DFT results

We ran DFT-LDA on a neutral Si vacancy in GeSi2O6 [C2] (36-atom cell) and found that its cell spin magnetic moment is 4 μB and its largest local magnetic moment (spin contribution) is 0.995 μB.
When the CaPd₂Si₂ (100) surface [I4/mmm, No. 139] (8.3 Å slab) is calculated with DFT-LDA, the work function φ is 4.08 eV.
We ran DFT-LDA on the HgZnSSe (112̄0) surface [R3m, No. 160] (8.3 Å slab) and found that its conduction band minimum below the vacuum level is 4.34 eV.
We ran PBE0@PBE on the (10-10) surface of wurtzite AlP [P63mc] (13.5 Å film) and found that its computed min. direct gap is 3.369 eV. In experiments on bulk AlP (zincblende, F-43m), the smallest direct gap is 3.58 eV (300 K).
When a (11-20) film of Ga2PSb (about 8 Å thick ({110} on the underlying cubic axes), with Bi for the outermost Sb) is calculated with hybrid DFT (HSE06), the computed min. direct gap is 1.820 eV.
When LaAu [Cmcm, No. 63] is calculated with PET-OMat-S (machine-learned potential), the cell volume per atom is 27.9 Å^3/atom.
When YBi₃Se₄ [Pm3̄m, No. 221] is calculated with DFT (PBEsol) (remark: doubtful: the cell and its end members may not have kept one structure), the mixing energy relative to BiSe and YSe in the Fm3̄m structure is 80.24 meV/atom.
When the ordered In₀.₇₅Ga₀.₂₅P (010) surface [Cm, No. 8] (10.2 Å slab) is calculated with r2SCAN+rVV10, the conduction band minimum below the vacuum level is 4.12 eV.